Simulation summary

At the DFT (r2SCAN) level, LaMg2Au4Zn (space group R-3m) shows an absolute value of the nuclear quadrupole coupling constant of magnesium of 5.03 MHz, a max. NQR freq. (Mg) of 1.51 MHz, a main component Vzz of the EFG tensor at Zn of 1.14 ×10²¹ V/m², a Zn quadrupolar asymmetry parameter ηQ of 0.00, an absolute value of the nuclear quadrupole coupling constant of zinc of 3.35 MHz and a max. NQR freq. (Zn) of 1.00 MHz.
According to r2SCAN+U+rVV10 shifted to the HSE06 gap, CsTl2TiBr6 (space group C2/m, no. 12) has a theoretical absorption onset relative to the band gap of 1.08 eV, a lowest photon energy with direct absorption coefficient α_dir ≥ 10 μm⁻¹ of 3.85 eV, a direct absorption coefficient at 589 nm of 0.00 per μm and a limiting efficiency of a 0.5-micrometre-thick solar cell based on the direct absorption spectrum of 1.2 %.
According to DFT (r2SCAN), Zr3Mn4Si4 (space group Immm, no. 71) (remark: metallic, and in good metals electrons carry most of the heat) has a B/G of 1.26, a longitudinal acoustic velocity of 6.60 km s⁻¹, a S-wave velocity VS of 4.10 km s⁻¹, an average sound speed v_avg of 4.51 km s⁻¹, a Debye temperature θD of 538 K and a lower limit of lattice thermal conductivity of 1.3 W/(m·K).
According to DFT (r2SCAN), Na4P4O8N4H4·2H2O (space group C2/c) has a shortest O–H bond length of 0.97 Å, a shortest N–H bond length of 1.02 Å, a shortest P–O bond length of 1.50 Å and a shortest Na–O bond length of 2.29 Å.
According to r2SCAN+rVV10, H2SO4 (space group C2/c, no. 15) has an electron effective mass in a direction tilted 7 degrees from the a axis of 0.49 m0, an electron effective mass at 7° from the normal to the ab plane of 0.58 m0 and an electron m* (∥ b) of 0.59 m0.
At the DFT (r2SCAN) level, the 121Sb Mössbauer spectrum of CoSbTe (space group P2/m, no. 10) shows a Sb isomer shift δ (vs. InSb) of -0.40 mm/s, an antimony nuclear quadrupole coupling e²Qq of 3.70 mm/s, a main component Vzz of the EFG tensor at Sb of 8.44 ×10²¹ V/m² and a Sb quadrupolar asymmetry parameter ηQ of 0.98.
According to r2SCAN+U, GeV2O6 (space group P-1, no. 2) has an absolute difference between majority- and minority-spin VBM energies of 1.35 eV and an onset of opposite-spin states above the bottom of the conduction band of 0.75 eV.
At the DFT (r2SCAN) level, the 119Sn Mössbauer spectrum of SrPd3Sn (space group Imma, no. 74) shows a chemical isomer shift of tin relative to SnO2 or CaSnO3 of 1.72 mm/s, a nuclear quadrupole splitting of Sn of 1.69 mm/s, a main component Vzz of the EFG tensor at Sn of -20.2 ×10²¹ V/m² and a Sn quadrupolar asymmetry parameter ηQ of 0.24.
At the r2SCAN+rVV10 level, Ag2SiTe3 (space group Cmc21) shows a rate of change of the band gap with pressure of 65.2 meV/GPa, a theoretical change in band gap per unit volumetric strain of -3.11 eV, a theoretical direct-gap volume deformation potential aV of -3.02 eV and a bulk modulus of elasticity of 47.6 GPa.
According to DFT (r2SCAN), Na2Am(CO3)(PO4) (space group P2_1/m, no. 11) has a hole effective mass along the b axis of 2.0 m0 and a hole effective mass along a of 18 m0.
According to DFT (r2SCAN), LaNiZn2Ga (space group Imm2, no. 44) has an interband contribution to ε2 at 0.5 eV of 93, an interband contribution to ε2 at 0.75 eV of 62, an interband contribution to ε2 at 1 eV of 39, an interband contribution to ε2 at 1.25 eV of 25, an interband contribution to ε2 at 1.5 eV of 18 and an interband contribution to ε2 at 2 eV of 15.
At the r2SCAN shifted to the HSE06 gap level, Na2UN3 (space group C2/m, no. 12) shows a refractive index n along [010] at λ = 589 nm of 0.94, a refractive index (589 nm, 45° from c) of 2.22 and a refractive index for 589 nm light polarised at an angle of 29° to the a-axis of 3.36.